Simulation summary

1. amorphous Si3N4 with 4.3 NH2 and 4.3 NH per nm², etch step (*N)2SiF2 + H2O(g) → (*N)SiF2(OH) + *NH (H2O breaking the Si-N back bond; once the site has reacted with 1 HF; the site also has a dative bond to *NH), at the Si that starts bonded to F at 1.64, F at 1.68, N at 1.86, N at 1.96 and N at 1.97 Å, whose 1.96 Å bond breaks, 1.16 nm² cell: HSE06-D3(BJ)//r2SCAN+rVV10 (remark: r2SCAN+rVV10 missed its lab check on barriers; a barrierless path may exist; a higher saddle may lie on the way; its edge-sharing tetrahedra may be unusually reactive; one patch of a glass that a learned potential made; one site of one small amorphous model; other bonds change too; the saddle covers only a later part of the step; the saddle covers only part of the step; the surface is metastable, as it has a lower form) reverse barrier 2.03 eV
2. Si(100)-(2×1), with one H on each dimer atom, etch step (*Si)2(*SiH)Si(OH) + H2O(g) + NH3(g) → (*Si)(*SiH)Si(OH)2 + *SiH + NH3(g) (H2O breaking the Si-Si back bond, with NH3 as the proton's relay), 1.18 nm² cell: r2SCAN+rVV10 (remark: this method missed its lab check on barriers; a higher saddle may lie on the way; the saddle covers only a later part of the step; the saddle covers only part of the step) reverse barrier (from the adsorbed products) 1.33 eV
3. α-cristobalite SiO$_2$(101) surface with a single-silanol density of 4.9 nm⁻², reaction O-AlMe2* + O → O-AlMe(CH2)* + OH (hydrogen abstraction by a radical; following O-H* + AlMe3 → O-AlMe2* + CH4; the grafted Al is bonded to one O and one OH of the surface), 1.63 nm² cell: rev-vdW-DF2//r2SCAN+rVV10 (remark: not checked against measurements; its electronic state is in doubt) reverse barrier (from the adsorbed products) 0.26 eV, overall barrier (largest rise from any state to a later one, desorption included) 0.65 eV
4. an N dangling bond (backed by three Ga) near the interface of Al2O3 on Al0.25Ga0.75N(0001), 1.0 Å into the Al0.25Ga0.75N from interface 2, the N face, (000-1), of Al0.25Ga0.75N against Al2O3, total charge 0, reaction: N• + H2 → N-H + H: r2SCAN+rVV10 (remark: one path at one site in one model; a doubtful saddle; no saddle lies above both ends; not checked against measurements) reverse barrier 0.53 eV
5. clean α-Al$_2$O$_3$(0001), ligand transfer O* + Hhfac → O-H* + hfac*, which hands hfac to a top Al atom (originally bonded to 3 O), 1.37 nm² cell: ωB97M-V//r2SCAN+rVV10 (remark: not checked against measurements; a barrierless path may exist; a higher saddle may lie on the way; a lower path may exist; the saddle covers only a later part of the step; the saddle covers only part of the step; the saddle may be that of another motion) reverse barrier 0.03 eV
6. O_3≡Si• defect near the interface of SiO$_2$ on the polar faces of 4H-SiC, 4.6 Å into the amorphous SiO2 from interface 1, the Si face, (0001), of 4H-SiC against SiO2, total charge 0, reaction: Si-H + NH3 → Si-NH2 + H2: r2SCAN+rVV10 (remark: one path at one site in one model; an end point may not be fully relaxed; not checked against measurements) reverse barrier 2.36 eV
7. oxygen vacancy near the a-HfO$_2$/a-InGaZnO$_4$ interface, 1.9 Å into the amorphous HfO2 from interface 1, total charge +2, reaction: H in the O vacancy + H on a nearby anion → the vacancy + H2: r2SCAN (remark: one path at one site in one model; not checked against measurements) reverse barrier 0.44 eV
8. trivalent Si center back-bonded to two N atoms and one O atom near the Si(001)/Si$_4$O$_5$N$_2$ interface, 1.9 Å into the amorphous Si4O5N2 from interface 1, total charge 0, reaction: Si• + NH3 → Si-NH2 + H: HSE06 (remark: one path at one site in one model; the bonds that change differ from those named; the released atom ends up bonded, not free; not checked against measurements) reverse barrier 1.22 eV
9. silicon (001)-2x1 passivated with hydrogen except at the sites involved, reaction SnH3* + H* → SnH2* + H2(g) (elimination from an adsorbed fragment; the group's H leaves with the other site's H) at the two atoms of one dimer (Ge-SnH3 and Ge-H), 2.36 nm² cell: HSE06-D3(BJ)//r2SCAN+rVV10 with a CCSD(T) cluster correction (remark: not checked against measurements; the path's product lies well above the lowest) reverse barrier (from the adsorbed products) 0.12 eV, overall barrier (largest rise from any state to a later one, desorption included) 1.88 eV
10. unsaturated bond on a Ge atom bonded to three other Ge atoms, close to the interface of HfO$_2$ on Ge(001), 0.7 Å into the Ge from interface 2, the lower (001) face of Ge against HfO2, total charge 0, reaction: Ge• + H2 → Ge-H + H: HISS (remark: one path at one site in one model; the released atom ends up bonded, not free; an end point may not be fully relaxed; may include a change elsewhere in the stack; more than one step, with one saddle converged; not checked against measurements) reverse barrier 0.65 eV
11. Ru(0001) with 1.0 F per nm² on its terrace, etch step *RuO3 + *F → RuO3F(g) (the Ru is an adatom, and takes F from the terrace), 1.01 nm² cell: RPBE//r2SCAN+rVV10 (remark: not checked against measurements; a structure isn't fully relaxed; its electronic state is in doubt; other bonds change too) reverse barrier (from the adsorbed products) 0.17 eV
12. an O vacancy near the interface of amorphous HfO2 on amorphous InGaZn4O7, 1.8 Å into the amorphous HfO2 from interface 1, total charge 0, reaction: the O vacancy + H2 → 2 H on its cations: HISS (remark: one path at one site in one model; may include a change elsewhere in the stack; not checked against measurements) reverse barrier 1.94 eV